r²SCAN+rVV10 predicts that the reaction Si-H* + SiMe3(NMe2) → Si-SiMe3* + HNMe2 (SiMe3(NMe2) = (dimethylamino)trimethylsilane) on Si(100)-(2×1) surface with one NH2 and one H per dimer and all NH2 groups aligned on one side of the row (A = 1.18 nm² per cell) has a length of the new Si-Si bond in the product of 2.37 Å.